ωB97M-V/SMD//B3LYP-D4 gives the third intermediate in the aqueous cleavage of the Si-O bond of Si(OSiH3)(OH)2-OH (a cluster model of SiO2) by water (3 further explicit waters, in pure water, associative path; at this point: adduct) a Si-O Wiberg bond order (bond to the leaving group) of 0.36, an intrinsic atomic orbital charge on the central Si of 1.88 e and an intrinsic atomic orbital charge on the leaving O of -0.71 e.

ωB97M-V/SMD//B3LYP-D4 predicts that the second intermediate in the aqueous cleavage of the Si-O bond of Si(OH)3-OC(O)CH3 (a cluster model of deposited SiO2) by water (helped by H3PO4) (3 further explicit waters, etchant at 1 mol/L, associative path; at this point: adduct) has a Si-O Wiberg bond order (bond to the leaving group) of 0.43, an intrinsic atomic orbital charge on the central Si of 1.88 e and an intrinsic atomic orbital charge on the leaving O of -0.63 e.

ωB97M-V/SMD//B3LYP-D4 predicts that the second transition state in the aqueous cleavage of the Si-O bond of Si(OH)3-OB(OH)3⁻ (a cluster model of borosilicate glass) by H2PO4⁻ (3 further explicit waters, etchant at 1 mol/L, associative path; at this point: Si-O breaks) (remark: continuum solvation is poor at so high a charge) has a Si-O Wiberg bond order (bond to the leaving group) of 0.21, an intrinsic atomic orbital charge on the central Si of 1.88 e and an intrinsic atomic orbital charge on the leaving O of -0.76 e.

ωB97M-V/SMD//B3LYP-D4 predicts that the second transition state in the aqueous cleavage of the Si-O bond of Si(OSiH3)3-OH (a cluster model of SiO2) by water (helped by ethylenediamine) (3 further explicit waters, etchant at 1 mol/L, associative path; at this point: H transfer) has a Si-O Wiberg bond order (bond to the leaving group) of 0.71, an intrinsic atomic orbital charge on the central Si of 1.84 e and an intrinsic atomic orbital charge on the leaving O of -0.90 e.

ωB97M-V/SMD//B3LYP-D4 predicts that the second intermediate in the aqueous cleavage of the Si-O bond of Si(NH2)3-OSiH3 (a cluster model of silicon oxynitride) by HF2⁻ with NH4⁺ (3 further explicit waters, etchant at 1 mol/L, its parts already together, associative path; at this point: adduct) has a Si-O Wiberg bond order (bond to the leaving group) of 0.70, an intrinsic atomic orbital charge on the central Si of 1.83 e, an intrinsic atomic orbital charge on the leaving O of -1.01 e and a Si-F Wiberg bond order (new bond) of 0.50.

ωB97M-V/SMD//B3LYP-D4 predicts that transition state 1 in the aqueous-phase Si–O scission of the SiO2 model cluster Si(OH)3-OSi(OH)3 by H3PO4 (no further explicit waters, etchant at 1 mol/L, associative path; at this point: Si-O forms and H transfer) has a Si-O Wiberg bond order (bond to the leaving group) of 0.49, an intrinsic atomic orbital charge on the central Si of 1.89 e, an intrinsic atomic orbital charge on the leaving O of -0.88 e and a Si-O Wiberg bond order (forming bond) of 0.46.

ωB97M-V/SMD//B3LYP-D4 gives the second transition state of Si-O bond breaking during aqueous etching of SiO2 with H3PO4 (modeled by the Si(OSiH3)(OH)2-OSiH3 cluster) (2 further explicit waters, etchant at 1 mol/L, associative path; at this point: H transfer) a Si-O Wiberg bond order (bond to the leaving group) of 0.46, an intrinsic atomic orbital charge on the central Si of 1.88 e and an intrinsic atomic orbital charge on the leaving O of -0.90 e.

ωB97M-V/SMD//B3LYP-D4 predicts that the first transition state in the aqueous cleavage of the Si-O bond of Si(NH2)2(OH)-OSiH3 (a cluster model of silicon oxynitride) by HF2⁻ with NH4⁺ (3 further explicit waters, etchant at 1 mol/L, its parts already together, associative path; at this point: Si-F forms) has a Si-O Wiberg bond order (bond to the leaving group) of 0.71, an intrinsic atomic orbital charge on the central Si of 1.87 e, an intrinsic atomic orbital charge on the leaving O of -1.02 e and a Si-F Wiberg bond order (forming bond) of 0.14.

ωB97M-V/SMD//B3LYP-D4 predicts that the second transition state in the aqueous cleavage of the Si-O bond of Si(CH3)(OH)2-OSiH3 (a low-k organosilicate cluster model) by HF2⁻ (1 further explicit water, etchant at 1 mol/L, associative path; at this point: Si-O breaks and H transfer) has a Si-O Wiberg bond order (bond to the leaving group) of 0.23, an intrinsic atomic orbital charge on the central Si of 1.84 e and an intrinsic atomic orbital charge on the leaving O of -0.90 e.

ωB97M-V/SMD//B3LYP-D4 gives the first intermediate in the aqueous cleavage of the Si-O bond of Si(OH)3-OSi(NH2)3 (a cluster model of silicon oxynitride) by water (helped by H3PO4) (3 further explicit waters, etchant at 1 mol/L, associative path; at this point: adduct) a Si-O Wiberg bond order (bond to the leaving group) of 0.49, an intrinsic atomic orbital charge on the central Si of 1.86 e and an intrinsic atomic orbital charge on the leaving O of -1.00 e.

ωB97M-V/SMD//B3LYP-D4 predicts that the second intermediate in the aqueous cleavage of the Si-O bond of SiF3-OGa(OH)2(H2O) (a cluster model of a silicate of Ga) by HF (3 further explicit waters, etchant at 1 mol/L, associative path; at this point: adduct) has a Si-O Wiberg bond order (bond to the leaving group) of 0.60, an intrinsic atomic orbital charge on the central Si of 2.08 e and an intrinsic atomic orbital charge on the leaving O of -0.85 e.

ωB97M-V/SMD//B3LYP-D4 predicts that the intermediate in the aqueous cleavage of the Si-O bond of Si(OSiH3)3-OSiH3 (a cluster model of SiO2) by F⁻ with NH4⁺ (3 further explicit waters, etchant at 1 mol/L, its parts already together, associative path; at this point: adduct) has a Si-O Wiberg bond order (bond to the leaving group) of 0.53, an intrinsic atomic orbital charge on the central Si of 1.88 e, an intrinsic atomic orbital charge on the leaving O of -1.01 e and a Si-F Wiberg bond order (new bond) of 0.47.

ωB97M-V/SMD//B3LYP-D4 predicts that the second transition state in the aqueous cleavage of the Si-O bond of Si(OSiH3)3-OH (a cluster model of SiO2) by water (helped by NH4⁺) (3 further explicit waters, etchant at 1 mol/L, associative path; at this point: Si-O breaks and H transfer) has a Si-O Wiberg bond order (bond to the leaving group) of 0.44, an intrinsic atomic orbital charge on the central Si of 1.86 e and an intrinsic atomic orbital charge on the leaving O of -0.77 e.

ωB97M-V/SMD//B3LYP-D4 gives transition state 1 in the aqueous-phase Si–O scission of the SiO2 model cluster Si(OH)F2-OSiH3 by H3PO4 (1 further explicit water, etchant at 1 mol/L, associative path; at this point: Si-O forms) a Si-O Wiberg bond order (bond to the leaving group) of 0.76, an intrinsic atomic orbital charge on the central Si of 2.02 e, an intrinsic atomic orbital charge on the leaving O of -1.02 e and a Si-O Wiberg bond order (forming bond) of 0.21.

ωB97M-V/SMD//B3LYP-D4 predicts that TS3 for Si–O bond cleavage in SiF3-OSi(OH)3 (SiO2 cluster model) by aqueous HF2⁻ (6 further explicit waters, etchant at 1 mol/L, associative path; at this point: H transfer) has a Si-O Wiberg bond order (bond to the leaving group) of 0.42, an intrinsic atomic orbital charge on the central Si of 2.00 e and an intrinsic atomic orbital charge on the leaving O of -0.90 e.

ωB97M-V/SMD//B3LYP-D4 gives the fourth transition state in the aqueous cleavage of the Si-O bond of SiF3-OHf(OH)3 (a cluster model of a silicate of Hf) by water (helped by H3PO4) (3 further explicit waters, etchant at 1 mol/L, associative path; at this point: H transfer) a Si-O Wiberg bond order (bond to the leaving group) of 0.41, an intrinsic atomic orbital charge on the central Si of 1.94 e and an intrinsic atomic orbital charge on the leaving O of -0.79 e.

ωB97M-V/SMD//B3LYP-D4 predicts that the first intermediate in the aqueous cleavage of the Si-O bond of Si(OH)F2-OSi(OH)3 (a cluster model of SiO2) by OH⁻ with N(CH3)4⁺ (3 further explicit waters, etchant at 1 mol/L, its parts already together, associative path; at this point: adduct) has a Si-O Wiberg bond order (bond to the leaving group) of 0.70, an intrinsic atomic orbital charge on the central Si of 1.97 e and an intrinsic atomic orbital charge on the leaving O of -1.03 e.

ωB97M-V/SMD//B3LYP-D4 predicts that the first intermediate in the aqueous cleavage of the Si-O bond of SiF3-OSn(OH)3 (a cluster model of a silicate of Sn) by acid hydrolysis with H3O⁺ (3 further explicit waters, etchant at 1 mol/L, associative path; at this point: adduct) has a Si-O Wiberg bond order (bond to the leaving group) of 0.73, an intrinsic atomic orbital charge on the central Si of 1.98 e and an intrinsic atomic orbital charge on the leaving O of -1.03 e.

ωB97M-V/SMD//B3LYP-D4 gives the third intermediate in the aqueous cleavage of the Si-O bond of Si(OH)2F-OSi(OH)3 (a cluster model of SiO2) by water (2 further explicit waters, in pure water, associative path; at this point: adduct) a Si-O Wiberg bond order (bond to the leaving group) of 0.36, an intrinsic atomic orbital charge on the central Si of 1.93 e and an intrinsic atomic orbital charge on the leaving O of -0.86 e.

ωB97M-V/SMD//B3LYP-D4 predicts that the SiO2 model cluster Si(OH)F2-OSiH3 at the third transition state of its silicon–oxygen bond cleavage by HF in aqueous medium (6 further explicit waters, etchant at 1 mol/L, associative path; at this point: Si-O breaks) has a Si-O Wiberg bond order (bond to the leaving group) of 0.12, an intrinsic atomic orbital charge on the central Si of 2.08 e and an intrinsic atomic orbital charge on the leaving O of -0.90 e.

ωB97M-V/SMD//B3LYP-D4 gives the first transition state in the aqueous cleavage of the Si-O bond of Si(OH)3-OSi(NH2)3 (a cluster model of silicon oxynitride) by F⁻ (3 further explicit waters, etchant at 1 mol/L, associative path; at this point: Si-F forms) a Si-O Wiberg bond order (bond to the leaving group) of 0.70, an intrinsic atomic orbital charge on the central Si of 1.91 e, an intrinsic atomic orbital charge on the leaving O of -1.01 e and a Si-F Wiberg bond order (forming bond) of 0.23.

ωB97M-V/SMD//B3LYP-D4 predicts that the Si(OSiH3)F2-OSiH3 cluster (model for SiO2) at the second transition state of aqueous Si-O bond cleavage by acid hydrolysis with H3O⁺ (1 further explicit water, etchant at 1 mol/L, associative path; at this point: H transfer) has a Si-O Wiberg bond order (bond to the leaving group) of 0.49, an intrinsic atomic orbital charge on the central Si of 2.02 e and an intrinsic atomic orbital charge on the leaving O of -0.90 e.

ωB97M-V/SMD//B3LYP-D4 predicts that intermediate, Si-O cleavage in Si(OSiH3)3-OH by H2O with HF assistance (aq), cluster model of SiO2 (3 further explicit waters, etchant at 1 mol/L, associative path; at this point: adduct) has a Si-O Wiberg bond order (bond to the leaving group) of 0.34, an intrinsic atomic orbital charge on the central Si of 1.88 e and an intrinsic atomic orbital charge on the leaving O of -0.70 e.

ωB97M-V/SMD//B3LYP-D4 predicts that the second intermediate in the aqueous cleavage of the Si-O bond of Si(OH)3-OAl(OH)3⁻ (a cluster model of a silicate of Al) by OH⁻ (3 further explicit waters, etchant at 1 mol/L, associative path; at this point: adduct) (remark: continuum solvation is poor at so high a charge) has a Si-O Wiberg bond order (bond to the leaving group) of 0.44.

ωB97M-V/SMD//B3LYP-D4 gives the fourth transition state in the aqueous cleavage of the Si-O bond of Si(OSiH3)(OH)2-OSiH3 (a cluster model of SiO2) by water (4 further explicit waters, in pure water, associative path; at this point: Si-O breaks) a Si-O Wiberg bond order (bond to the leaving group) of 0.22, an intrinsic atomic orbital charge on the central Si of 1.90 e and an intrinsic atomic orbital charge on the leaving O of -0.87 e.

ωB97M-V/SMD//B3LYP-D4 gives the third intermediate in the aqueous cleavage of the Si-O bond of Si(OH)2F-OH by acid hydrolysis with H3O⁺ (3 further explicit waters, etchant at 1 mol/L, associative path; at this point: adduct) a Si-O Wiberg bond order (bond to the leaving group) of 0.38, an intrinsic atomic orbital charge on the central Si of 1.94 e and an intrinsic atomic orbital charge on the leaving O of -0.69 e.